Calculations on HgCuSSe (P3m1) with PET-OMat-S (machine-learned potential) (remark: without LO-TO splitting) yield an ω_max(Γ) of 291 1/cm. With HSE06, we obtain for Y3P2 (R-3m) (remark: without LO-TO splitting) an ω_max(Γ) of 310 1/cm. With MACE-MPA-0 (machine-learned potential), we obtain for Rh4Ni2Pd3 (Immm) (remark: without LO-TO splitting) an ω_max(Γ) of 195 1/cm. With PET-OMAD-S (machine-learned potential), we obtain for SbAl7P2As6 (Pm) (remark: without LO-TO splitting) an ω_max(Γ) of 439 1/cm. With PBEsol, we obtain for SrPbO2 (P-3m1) (remark: without LO-TO splitting) an ω_max(Γ) of 455 1/cm. With PBEsol, we obtain for Ta2Mn2FeAl (Cmcm) (remark: without LO-TO splitting) an ω_max(Γ) of 458 1/cm. With PBEsol, we obtain for Ta4IrCd3 (Pmmm) (remark: without LO-TO splitting) an ω_max(Γ) of 198 1/cm. With PET-MAD-S 1.6 (machine-learned potential), we obtain for Ga2AlN2As (P3m1) (remark: without LO-TO splitting) an ω_max(Γ) of 655 1/cm. Calculations on Ti5WNi4 (P4/mmm) with MACE-MPA-0 (machine-learned potential) (remark: without LO-TO splitting) yield an ω_max(Γ) of 273 1/cm. With PET-MAD-S 1.6 (machine-learned potential), we obtain for Pt3PdIn2 (P4/mmm) (remark: without LO-TO splitting) an ω_max(Γ) of 171 1/cm. Calculations on PdAuIn4 (P4/mmm) with PBEsol (remark: without LO-TO splitting) yield an ω_max(Γ) of 166 1/cm. With r2SCAN+rVV10, we obtain for C12O12Ru4S4 (I-43m) (pressurized to 4.5 GPa) (remark: without LO-TO splitting) an ω_max(Γ) of 2169 1/cm. Calculations on CrRu3Co2 (Amm2) with SevenNet-l3i5 (machine-learned potential) (remark: without LO-TO splitting) yield an ω_max(Γ) of 277 1/cm. Calculations on PbMgZn2Te4 (P3m1) with PET-MAD-S 1.6 (machine-learned potential) (remark: without LO-TO splitting) yield an ω_max(Γ) of 262 1/cm. Calculations on Ga7AlTeSe7 (P3m1) with MACE-MPA-0+D3(BJ) (machine-learned potential) (remark: without LO-TO splitting) yield an ω_max(Γ) of 389 1/cm. With SevenNet-l3i5 (machine-learned potential), we obtain for ordered W0.5Mo0.5Pt (P4/mmm) (remark: without LO-TO splitting) an ω_max(Γ) of 229 1/cm. Calculations on TiTaV2C4 (C2/m) with PET-OMat-S (machine-learned potential) (remark: without LO-TO splitting) yield an ω_max(Γ) of 706 1/cm. With Stillinger-Weber (force field), we obtain for zinc-blende CdSe (F-43m) (remark: without LO-TO splitting) an ω_max(Γ) of 260 1/cm. Experiment gives it a zone-centre TO phonon of 169 cm⁻¹ (zincblende, 300 K). Calculations on Ba2CoCuN (P4/mmm) with MACE-MPA-0 (machine-learned potential) (remark: without LO-TO splitting) yield an ω_max(Γ) of 615 1/cm. With PET-OMat-S (machine-learned potential), we obtain for K2BaPb2Te4 (C2/m) (remark: without LO-TO splitting) an ω_max(Γ) of 129 1/cm. With SevenNet-0 (machine-learned potential), we obtain for a two-dimensional (2D) nanosheet of B2NP (same cell size and shape as B2NAs) (remark: without LO-TO splitting) an ω_max(Γ) of 1082 1/cm. With SevenNet-0 (machine-learned potential), we obtain for Cr4GaTe4Se4 (F-43m) (remark: without LO-TO splitting) an ω_max(Γ) of 261 1/cm. With MACE-MPA-0 (machine-learned potential), we obtain for Cd3SSeTe (Imm2) (remark: without LO-TO splitting) an ω_max(Γ) of 229 1/cm. With PET-MAD-S 1.6+D3(BJ) (machine-learned potential), we obtain for AgAuBr4 (C2/m) (remark: without LO-TO splitting) an ω_max(Γ) of 231 1/cm. With MACE-MPA-0 (machine-learned potential), we obtain for RhAu3Cu4 (I4/mmm) (remark: without LO-TO splitting) an ω_max(Γ) of 200 1/cm. Calculations on CdZrN2 (I41/amd) with r²SCAN (remark: without LO-TO splitting) yield an ω_max(Γ) of 517 1/cm. Calculations on InGaAl5N7 (R3m) with PET-OMAD-S (machine-learned potential) (remark: without LO-TO splitting) yield an ω_max(Γ) of 825 1/cm. With PBEsol, we obtain for KNaLiNiO2 (I-4m2) (remark: without LO-TO splitting) an ω_max(Γ) of 669 1/cm. With MACE-MPA-0 (machine-learned potential), we obtain for Mg3HfTi2Cu6 (Cmmm) (remark: without LO-TO splitting) an ω_max(Γ) of 242 1/cm. With MACE-MPA-0 (machine-learned potential), we obtain for Nb3Co2NiSi3 (P3m1) (remark: without LO-TO splitting) an ω_max(Γ) of 285 1/cm. Calculations on Y4In2O (P21/m) with MACE-MPA-0 (machine-learned potential) (remark: without LO-TO splitting) yield an ω_max(Γ) of 368 1/cm. With EAM (force field), we obtain for Co2PtPd (P4/nmm) (remark: without LO-TO splitting) an ω_max(Γ) of 276 1/cm.